First-principles data

formula; theory; remark; result
Y5Sn3 on α-Ga2O3(0001); r2SCAN; -; areal energy density of the interface -4.41 J/m2
orthorhombic LaAsTe(101)/cubic La₂Hf₂O₇(110); r2SCAN+rVV10; -; "interfacial work of separation 0.65 J/m2; shortest interfacial contact distance 2.20 Å; interfacial dipole 1.28 eV"
layered LiNbO₂(0001) with a hexagonal Hf(10-11) overlayer; r2SCAN+rVV10 with HSE06 band edges; this method failed a lab check: a barrier's change between two metals on one substrate; "n-type SBH 2.21 eV; p-type SBH 0.15 eV"
Cr(110)/SrO(001) interface; r2SCAN+rVV10; this method failed a lab check: a work of adhesion's change between two substrates; "interfacial work of separation 1.18 J/m2; adhesion energy Wad (capped at twice the metal's surface energy) 1.18 J/m2; angle of contact 129 deg"